Simulation summary

Formula; Space group; Case; Theory; Remark; Result
CdZn3O4; I-42m; (100) surface, 9.4 Å film; SevenNet-l3i5 (machine-learned potential); -; specific surface energy 1.65 J/m2
LaBiO2Te(100); I4mm; 4.0 Å slab; BEEF-vdW; -; E_vac − E_VBM 4.65 eV
W2MoCrN4; P-6m2; neutral interstitial C (C_i), 32-atom supercell, referenced to the pure elements; r2SCAN+SOC; -; formation energy E_f 3.69 eV
Rb2Mn3S4; Ibam; -; DFT (r2SCAN); not the ground state; "lattice parameter along the a axis 6.023 Å; b-axis lattice constant 11.31 Å; c 13.76 Å"